First-principles data

According to DFT (r2SCAN), CsO₃ (P2₁/c) has an electron mass (along b) of 11 m_e, an electron mass (at 10° from a) of 12 m_e and an electron mass (at 10° from the normal to the ab plane) of 28 m_e. According to DFT (r2SCAN), GaLa₃Zn₂ (P4/mmm) has a magnetisation of 0.029 T and a spin polarisation at Fermi level of 13 %. At the r2SCAN+rVV10 level, Ag₂F₈V (C2/m) shows a magnetisation of 0.080 T and a spin polarisation at Fermi level of -100 %. According to r2SCAN+rVV10, C₃₀H₃₆Cl₄Mn₂N₆ (P1̄) has a computed least direct gap of 2.18 eV. According to r2SCAN+rVV10 shifted to the HSE06 gap, Al₂Br₈Sn (C2/m) has a refractive index at long wavelengths of 1.91, an electronic permittivity of 3.65, a refractive index at 589 nm of 1.97, a birefringence at long wavelengths of 0.100, a birefringence at 589 nm of 0.113 and a Abbe number of 19. At the DFT (r2SCAN) level, the 151Eu Mössbauer spectrum of Eu2Si (Pnma) shows a mean isomer shift against EuF3 of -6.9 mm/s. According to DFT (r2SCAN), Fe₆Ge₆Lu (P6/mmm) has a reflectance (450 nm) of 46 %, a reflectance (550 nm) of 50 %, a reflectance (633 nm) of 52 % and a reflectance (650 nm) of 52 %. According to r2SCAN+rVV10, C₉H₁₃NO₄ (P2₁) has an electrons per atom (filled shells, C 2p) of 2.6, a band centre from the valence band top (filled shells, C 2p) of -4.99 eV, an electrons per atom (filled shells, H 1s) of 0.6, a band centre from the valence band top (filled shells, H 1s) of -5.19 eV, an electrons per atom (filled shells, O 2p) of 4.4 and a band centre from the valence band top (filled shells, O 2p) of -4.33 eV.